Calculated properties

We ran PBEsol on SrCaO2 (space group P4/mmm) and found that its cell volume per atom is 15.3 Å3/atom.
When LiHS (space group Ama2) (lattice fixed to that of LiHSe) is calculated with PBE0, the computed smallest valence-to-conduction band gap at the same k-point is 5.311 eV.
When Hf₂TiSiO₈ (space group I-4m2) is calculated with PET-OMAD-S (machine-learned potential), the polycrystalline shear wave velocity is 3.384 km s⁻¹ and the elastic-constant Debye temperature T_D is 503.3 K.
When the strontium gallium silicide SrGaSi (space group Pmmm) is calculated with rVV10 (remark: doubtful: it includes the strain energy of another functional's geometry), the ΔE_f is -0.44 eV atom⁻¹.
When the strontium manganese oxide Sr₂MnO₃ (space group Immm) is calculated with HSE06, the polycrystalline shear wave velocity is 3.483 km s⁻¹ and the elastic-constant Debye temperature T_D is 468.0 K.
When BaMgOPo (space group P63mc) (+1% biaxial strain in the (0001) plane) is calculated with LDA, the cell volume per atom is 27.4 Å3/atom.
When TaV2N3 (space group P31m) is calculated with HSE06, the ΔE_f is -0.81 eV atom⁻¹.
We ran HSE06 on the Ta-Nb compound TaNb (space group Cmme) and found that its ΔE_f is 0.00 eV atom⁻¹.